Simulation summary

AuAgCs₂Cl₂Br₄ [I4/mmm, No. 139]; DFT-PBEsol; volume per atom: 31 A^3/atom
α-tellurium(IV) oxide, tellurium-site bismuth (BiTe), sublattice concentration 1/8; mBJ; net spin magnetization integrated over the cell: 1 μ_B; maximum spin magnetic moment on a single atom: 0.082 μ_B
χ-Co₃W; DFT (LDA); density of states N(E) averaged over approximately E_F ± 0.4 eV: 0.874 states/eV per atom; near-E_F spin polarization: -2.97 %; maximum spin magnetic moment on a single atom: 0.161 μ_B
Al₁₀Cu₂PtAg₃ [Amm2, No. 38]; EAM (force field); transverse sound velocity v_t of the polycrystalline aggregate: 2.527 km s⁻¹; Debye temperature (elastic): 336.1 K